Computed values

Rh2Co3Ni(11-20) surface (P3m1), 7.7 Å film | vdW-DF-cx (remark: doubtful: it includes the strain energy of another functional's geometry) | specific surface energy: 3.1 J m⁻²
Sc4Pd2Ag(0001) surface (R-3m), 22.2 Å film | PET-OMat-S (machine-learned potential) | specific surface energy: 0.9 J m⁻²
LaAg2Si2(1 0 0) surface (I4/mmm), 8.5 Å film | LDA | specific surface energy: 1.6 J m⁻²
NbMo3(0001) surface (R-3m), 3.7 Å film | PBEsol | specific surface energy: 3.1 J m⁻²
MnRu2As(1 1 0) surface (Fm-3m), 4.2 Å film | r2SCAN (remark: doubtful) | specific surface energy: 1.6 J m⁻²
NaCd2InS4 (I-42m), (100) surface, 9.0 Å film | PBEsol | specific surface energy: 0.6 J m⁻²
MgRhIn2(0 0 1) surface (Cmcm), 16.8 Å film | HSEsol (remark: doubtful: it includes the strain energy of another functional's geometry) | specific surface energy: 1.2 J m⁻²
PdWP2(10-10) surface (P6_3/mmc), 11.8 Å film | r2SCAN+SOC (remark: doubtful: it includes the strain energy of another functional's geometry) | specific surface energy: 1.5 J m⁻²
Sn2BiSbTe5(0 1 0) surface (Cm), 6.2 Å film | rSCAN (remark: doubtful: it includes the strain energy of another functional's geometry) | specific surface energy: 0.1 J m⁻²
La6P5S(0 1 0) surface (C2/m), 18.9 Å film | PBEsol | specific surface energy: 1.4 J m⁻²
Pd4CuAl3(1 1 0) surface (P4/mmm), 6.4 Å film | HSE06 (remark: doubtful: it includes the strain energy of another functional's geometry) | specific surface energy: 1.3 J m⁻²
Ba2PdGa2(0 1 0) surface (C2/m), 8.6 Å film | TM (remark: doubtful: it includes the strain energy of another functional's geometry) | specific surface energy: 0.8 J m⁻²
Au2Cu(0 0 1) surface (Pnma), 8.3 Å film | WC | specific surface energy: 1.6 J m⁻²
PtPb2(1 0 0) surface (I4/mcm), 10.5 Å film | PBEsol | specific surface energy: 0.5 J m⁻²
Sc4HfRu(1 1 0) surface (P4/mmm), 4.5 Å film | MS-B86bl (remark: doubtful: it includes the strain energy of another functional's geometry) | specific surface energy: 1.3 J m⁻²
MoCu5(1 1 0) surface (P4/mmm), 7.2 Å film | r2SCAN | specific surface energy: 2.0 J m⁻²